FrLuTe₂ (#194) by DFT-PBEsol => Debye temperature (elastic) 155.0 K